First-principles data

PBEsol gives wurtzite ZnO with Li on 16.7% of the cation sites and Y on 16.7% of the cation sites (stress-free, one quasi-random Zn32Li8Y8O48 cell) (remark: the same calculation in r2SCAN+rVV10 missed its lab check) a high-frequency relative permittivity ε_∞ perpendicular to c of 4.33 and a high-frequency dielectric constant parallel to the c axis of 4.41.